First-principles data

Task: estimate the PBEsol ΔSCF on r2SCAN+rVV10 geometries result for a surface Hf atom (bonded to 3 O and 4 F, and to As of the adsorbate; 2.1 Å below the adsorbate-free surface's top heavy atom) beside intact adsorbed AsH3 on fluorinated m-HfO₂(1̄11) at a coverage of 18.3 F atoms nm⁻² (θ = 0.76 nm⁻²) (remark: its lab check passed, but had no case like this; the surface is metastable, as it has a lower form; a bond of the surface opens; less sure for a transition metal in a compound).
Answer: Hf 4f7/2 BE shift from the substrate signal 0.86 eV